methylated amorphous SiO$_{2}$ as a model for SiOCH, with 2.8 Si–CH$_{3}$ nm⁻² and 1.4 OH nm⁻², reaction OH* + benzotriazole → C6H4N3* + H2O, 1.45 nm² cell
functional: ωB97M-V//r2SCAN+rVV10
remark: not checked against measurements; one patch of a glass that a learned potential made; the slab may have a lower form
reaction energy to the adsorbed products, relative to the separated reactants: 0.02 eV
overall reaction energy, separated reactants to separated products: 0.31 eV
product desorption energy: 0.28 eV

the reaction CH2C(C)CC(CH)CH* → CH2C(C)CCCH* + CH* on Ru(10-15)
functional: rev-vdW-DF2
remark: not checked against measurements
ΔE of reaction with adsorbates at infinite separation: -0.88 eV